tetragonal Ba1 Mg1 Te4 Zr1 (I4̄); r²SCAN+rVV10; volume 38.1 Å³/atom